Calculated properties

Within PBE0-D3(BJ)//ωB97X-D3(BJ), dissociative ionization of gaseous MoHF₂ into MoHF + F⁺ + 2 e⁻ by electron impact (remark: not checked against measurements) is found to have a thermochemical threshold Eth(0 K) of 22.66 eV. Within HSE06-D3(BJ)//r2SCAN+rVV10 with a ωB97M-V cluster correction, the reaction Br* + H* → HBr(g) (recombinative desorption) at two bonded surface atoms (Si-Br and Si-H) on otherwise H-saturated Si(110) (1.25 nm² surface cell) (remark: not checked against measurements) is found to have a reaction energy to the separated products of 3.22 eV, a reaction energy to the adsorbed products, before desorption of 3.06 eV and a desorption energy of the gaseous product of 0.16 eV. Within DFT-HSE06, F_O in a-InGaZnO₄ (cooling rate 3 K/ps) (at an O site with original bond lengths of 1.84 and 1.86 Å (Ga–O) and 2.20 Å (In–O)) (remark: a learned potential made the glass; not checked against measurements; one site in one model) is found to have a (-/+) CTL below the CBM of -0.60 eV. Within scalar-relativistic r2SCAN, the B–Ag pair (neutral atoms, isolated) (lowest electronic state found, unrestricted calculation) is found to have a difference between the numbers of majority- and minority-spin electrons at 0.9 Å of 0.00, a difference between the numbers of majority- and minority-spin electrons at 1 Å of 0.00, a difference between the numbers of majority- and minority-spin electrons at 1.1 Å of 0.00, a difference between the numbers of majority- and minority-spin electrons at 1.2 Å of 0.00, a difference between the numbers of majority- and minority-spin electrons at 1.3 Å of 0.00 and a difference between the numbers of majority- and minority-spin electrons at 1.4 Å of 0.00. Within LAK on r2SCAN geometries, an O vacancy holding one H (charge 0; as H on metal; the missing O was bonded to 1 In, 1 Ga and 2 Zn; nearest metals Zn at 1.7 Å, Zn at 1.9 Å, Ga at 2.2 Å, In at 2.3 Å and Zn at 2.8 Å) in amorphous In-Ga-Zn oxide (In:Ga:Zn = 1:3:6) (remark: not checked against measurements; a learned potential made the glass; it may ionize in a larger cell; this form is never the stable one in HSE06) is found to have a square root of the second central moment of the full EPR spectrum due to In, Ga and H hyperfine interactions of 18.8 mT, a root-mean-square width of the entire electron spin resonance spectrum arising from indium, gallium and hydrogen hyperfine interactions (neglecting the nucleus that broadens it most) of 10.4 mT and a spin participation ratio (as a fraction of a cell of about 150 atoms) of 0.070. Copper incorporated on the silicon sublattice in molybdenum silicide Mo₃Si (Pm3̄n, No. 223) was studied in RPBE + defect scattering theory (remark: not checked against measurements), where its specific residual resistivity (dilute limit) equals 5.42 μΩ cm per at.%. oxygen interstitial (O_i) in a-In-Ga-Zn-O with In:Ga:Zn = 1:1:4 (defect of charge -1, O–Ga, O–Zn and O–Zn bonds 1.89, 1.95 and 1.95 Å long, respectively) was studied in DFT-r2SCAN (remark: a learned potential made the glass), where its net atomic charge of that O from Bader analysis equals -1.14 e. A C atom (in C10H9ClHf; bonded to H, 2 C and Hf; one of 7 alike) of reacted HfCp2Cl2 (split into C10H9ClHf (on W), H (on W) and Cl (on W)) on bare W(110) surface (surface coverage 0.88 nm⁻²) was studied in r2SCAN on r2SCAN+rVV10 geometries (remark: other products may be lower; a charge-transfer final state, so the main line may lie higher), where its Bader charge of C with the core hole (hole charge included) equals -1.29 e and its Bader electron gain ΔN of the adsorbate in response to core ionization (overestimates the transferred charge) equals 0.80. The reaction Si-H* + AsH3 → Si-AsH2* + H2 on Si₀.₅Ge₀.₅(100)-(2×1) slab with one H adsorbed on each atom of the surface dimers (supercell area 1.22 nm², p_gas = 10 Pa) was studied in transition-state theory on ωB97M-V//r2SCAN+rVV10 (remark: r2SCAN+rVV10 missed its lab check on sticking probabilities; one random arrangement of the alloy; with estimated vibrations), where its log10 of the forward rate constant from the adsorbed state (s⁻¹) at 250 °C equals -11.1. Within DFT-PBEsol, Pca2_1 HfO₂:(La,Ce) with 6.25% La and 3.12% Ce on the cation sublattice and 1.56% charge-compensating V_O on the O sublattice (stress-free, one Hf₂₉La₂CeO₆₃ SQS, monodomain, 1 = long axis, 3 = polarization direction with fluorite as the nonpolar reference) (remark: not checked against measurements) is found to have a piezoelectric modulus d33 of -2.6 pm/V, a piezoelectric modulus d31 of -2.1 pm/V, a piezoelectric modulus d32 of -2.0 pm/V, a piezoelectric modulus d15 of -2.7 pm/V, a piezoelectric modulus d24 of 7.9 pm/V and a thin-film piezoelectric coefficient d33,f along c, substrate-clamped of -3.92 pm/V. one Pb atom on free-standing monolayer 1H-TaS2 with two S vacancies, one in each face and as close as they can be was studied in RPBE on rev-vdW-DF2 geometries (remark: the same calculation in r2SCAN+rVV10 missed its lab check), where its relative energy of the permeation transition state (reference: isolated atom) equals -0.16 eV and its energy difference between the penetration transition state and an adatom on the pristine sheet, positive if the transition state is higher equals 2.84 eV. One NH3 molecule in a-SiN:H ([H] = 20 at.%, cell composition Si₄₄N₆₂H₂₆) (at rest in the lowest-energy site of one cell, centered 2 Å from the nearest atom of the pristine glass, shortest contact N–H 1.86 Å) was studied in r2SCAN+rVV10 (remark: the glass is a bond-switching model; for the intact gas, which may also react with the glass), where its guest harm. vib. freq. (highest, glass fixed) equals 3540 1/cm, its harmonic vibrational frequency of the guest's 2nd highest mode with the glass atoms frozen equals 3520 1/cm, its 3rd highest harmonic vibrational wavenumber of the guest in the rigid glass equals 3410 1/cm, its 4th highest harmonic frequency from the guest-only partial Hessian equals 1640 1/cm, its 5th highest harmonic frequency from the guest-only partial Hessian equals 1620 1/cm and its 6th highest harmonic frequency from the guest-only partial Hessian equals 1120 1/cm. the gas-phase dissociation SnH3(iPr) → SnH2(iPr) + H was studied in ωB97M-V//ωB97X-D3(BJ) (remark: not checked against measurements), where its bond dissociation energy at 0 K equals 3.21 eV. Within PBE0-D3(BJ)//ωB97X-D3(BJ), gaseous MnI(CO)5 (name: pentacarbonyliodomanganese) (remark: not checked against measurements; probably a little low, as the bonds to iodine come out too short) is found to have a vertical detachment energy of the anion of 2.31 eV. Within PBEsol on r2SCAN+rVV10 geometries, a substrate-free HfO₂ film 5 cation layers thick, cut parallel to the (111) plane of the cubic Fm-3m crystal (44 Å² surface cell, 4 H₂O added to each of the top and bottom faces) (remark: not checked against measurements; the film left that phase as it relaxed, and what it became depends on the search; some molecules are loosely bound and turn easily; sensitive to the arrangement of H) is found to have a vacuum-level difference ΔE_vac between the two sides (absolute value) of 0.06 eV. A Br atom (bonded to 3 Rh of the surface) of adsorbed atomic Br on bare Rh(111) surface (surface coverage 1.01 nm⁻²) was studied in r2SCAN on r2SCAN+rVV10 geometries, where its Q_Bader of Br (ground state) equals -0.27 e, its Bader charge of Br with the core hole (hole charge included) equals 0.07 e and its Bader electron gain ΔN of the adsorbate in response to core ionization (overestimates the transferred charge) equals 0.66. hydrogen interstitial (H_i) in a-In-Ga-Zn-O with In:Ga:Zn = 1:1:2 was studied in DFT-r2SCAN (remark: a learned potential made the glass; not checked against measurements), where its site-to-site spread (SD) of the lowest single-hop O–O proton transfer barrier, q = +1 equals 0.22 eV. the Ti–Te pair (neutral atoms, isolated) (vs. Ecm, classical scattering on the repulsive part of V(r), lowest state found) was studied in scalar-relativistic r2SCAN (remark: not checked against measurements), where its momentum-transfer cross section at 100 eV equals 4.75 Å², its momentum-transfer cross section at 300 eV equals 2.88 Å², its momentum-transfer cross section at 1000 eV equals 1.47 Å² and its momentum-transfer cross section at 3000 eV equals 0.749 Å². *CH₃C(CH)CH₃ → *CH₃C(C)CH₃ + *H over Ru(101̄1) was studied in rev-vdW-DF2, where its C-H bond length in the transition state (breaking bond) equals 1.56 Å, its modulus of the imaginary harmonic frequency of the transition structure on a rigid slab equals 778 1/cm, its net Bader charge on the adsorbate in the activated complex equals -0.43 e and its ΔZPE‡ (forward) equals -0.08 eV. A surface O atom (bonded to H and Si, and to Sn of the adsorbate; donating an H bond to O; level with the adsorbate-free surface's top heavy atom) beside the adsorbed product of the step Sn-O-H* + HfCl4 → Sn-O-HfCl3* + HCl (earlier: SnCl4 binds at O-H and loses Cl as HCl, then H2O replaces the grafted group's Cl with OH, releasing HCl (three times)) on α-cristobalite SiO₂(101) surface with 4.9 single silanol groups per nm² (surface coverage 0.61 nm⁻²) was studied in r2SCAN on r2SCAN+rVV10 geometries (remark: the product may have lower forms), where its Q_Bader of O (ground state) equals -1.47 e and its Bader charge of O with the core hole (hole charge included) equals -0.92 e. L12 Pt₃Sn (Pm3̄m, No. 221) (crystal structure from r2SCAN) was studied in HSE06 + Boltzmann transport with a constant mean free path (remark: not checked against measurements; the lattice has imaginary phonons at 295 K in one or more functionals), where its Δρ⊥/ρ0 (orbital, averaged over three axes, Bλ = 100 T·nm) equals 0.95 %, its Δρ⊥/ρ0 (orbital, averaged over three axes, Bλ = 1000 T·nm) equals 45 %, its orbital LMR at B × MFP = 100 T nm (mean of three axes) equals 0.072 % and its orbital LMR at B × MFP = 1000 T nm (mean of three axes) equals 1.1 %. An O atom (in C2CoNO3; bonded to C, and to Ru of the surface) of reacted Co(CO)3(NO) (split into C2CoNO3 (on Al and Ru) and CO (on Ru)) on bare RuAl(110) surface (surface coverage 1.00 nm⁻²) was studied in PBEsol ΔSCF on r2SCAN+rVV10 geometries (remark: its lab check passed, but had no case like this; other products may be lower), where its O 1s binding energy (referenced to the Fermi level, calibrated to one measured line) equals 531.05 eV. Within LAK on r2SCAN geometries, an In atom (bonded to 6 O; 2.84 Å from the defect) at interstitial H (charge -1; as a hydroxyl; nearest metals Ga at 2.3 Å, Zn at 2.5 Å, Ga at 2.6 Å, In at 2.8 Å and In at 2.8 Å) in amorphous In-Ga-Zn-O (In:Ga:Zn = 3:2:1) (remark: such values missed their lab check, which had only other elements; a learned potential made the glass; metals trap two of the electrons, and in HSE06 such forms are almost never as stable as charge +1; includes a lasting rearrangement of the glass) is found to have a ¹¹⁵In nuclear quadrupole coupling constant (C_Q) of 255 MHz. the aqueous cleavage of the Si-O bond of Si(OSiH3)2(CH3)-OSiH3 (a cluster model of a low-k organosilicate) by F⁻ with NH4⁺ (3 further explicit waters, etchant at 1 mol/L, its parts already together, associative path) was studied in LC-ωPBE-D3(BJ)/SMD//B3LYP-D4 (remark: this method missed its lab check), where its relative Gibbs energy of the pre-reactive complex (25 °C, separated reactants as zero) equals 34.2 kJ mol⁻¹, its Gibbs free energy of the first transition state (Si-F bond formation) relative to the separated reactants at 25 °C equals 62.7 kJ mol⁻¹, its ΔG(INT) vs. separated reactants (adduct, 25 °C) equals 55.3 kJ mol⁻¹, its ΔG of TS2 vs. separated reactants (Si–O cleavage, 25 °C) equals 81.8 kJ mol⁻¹ and its Gibbs energy ΔG of the post-reactive complex relative to the reactants at infinite separation (25 °C) equals 62.4 kJ mol⁻¹. the hcp Ru(0001) / 4 atomic planes of fcc Rh(111) / hcp Ru(0001) junction (listed from the bottom up, strained by up to 0.4%, close-packed rows parallel) was studied in RPBE (remark: the same calculation in r2SCAN missed its lab check; an idealized interface), where its work of adhesion between the rhodium and the upper ruthenium equals 4.24 J/m^2. Within DFT-r2SCAN, substitutional H (H_Al) in the off-centre configuration in Rh-Al compound RhAl (Pm3̄m, No. 221) is found to have an Ω_rel (supercell size: 216 sites) of -4.5 Å^3, a shortest defect–Rh distance of 1.74 Å, a H defect-atom offset from the site center, Δr of 1.20 Å and a Bader charge on the H point-defect atom of -0.16 e. the gas-phase reaction InH2(tBu) → InH + isobutane was studied in transition-state theory on ωB97M(2)//ωB97M-V (remark: not checked against measurements), where its log10(k∞/s⁻¹) at 200 °C equals -9.6, its log10(k∞/s⁻¹) at 300 °C equals -5.5 and its log10(k∞/s⁻¹) at 400 °C equals -2.6. Within optB88-vdW//rev-vdW-DF2, Al(CH3)2Cp adsorbed on Al/Ni-terminated NiAl(110) (remark: the same calculation in rev-vdW-DF2 missed its lab check) is found to have a formation energy (against Al(CH3)2Cp(g)) of -1.11 eV and a formation energy referenced to solid Al and gas-phase CH₄ and H₂ of 5.73 eV. The reaction [C2H5O]* + Mo(PhEt)2 → [C2H5O]Mo(PhEt)* + PhEt (Mo(PhEt)2 = bis(ethylbenzene)molybdenum) at a full inhibitor layer of ethanol (bound by EtOH → C2H5O* + ½ H2; 6.7 per nm²) on bare TiN(100) surface (supercell area 1.78 nm², p_gas = 10 Pa) was studied in transition-state theory on rev-vdW-DF2//r2SCAN+rVV10 (remark: not checked against measurements; from a constrained structure, not a true saddle; its electronic state is in doubt; with estimated vibrations), where its log10 of the forward rate constant from the adsorbed state (s⁻¹) at 250 °C equals -21.5. the reaction W(CO)5* → W(CO)4* + CO* on Si-terminated tetragonal WSi2(112) was studied in RPBE//rev-vdW-DF2 (remark: this method puts whole depositions too far uphill), where its ΔE of reaction with adsorbates at infinite separation equals -0.35 eV. Within r2SCAN-D4//PBE0-D3(BJ), the gas-phase reaction HfF4(NHMe2) → HfF4 + HNMe2 (remark: not checked against measurements) is found to have a bond strength as the dissociation enthalpy at T = 298 K of 112.7 kJ mol⁻¹. the reaction CH2C* → CH2* + C* on Co/Si-terminated CoSi(100) was studied in harmonic transition-state theory on optB88-vdW//rev-vdW-DF2 (remark: the same calculation in rev-vdW-DF2 missed its lab check on barriers), where its log10 of the forward rate coefficient in s⁻¹ at 200 °C equals -6.5, its log10 of the forward rate coefficient in s⁻¹ at 300 °C equals -3.1 and its log10 of the forward rate coefficient in s⁻¹ at 400 °C equals -0.7.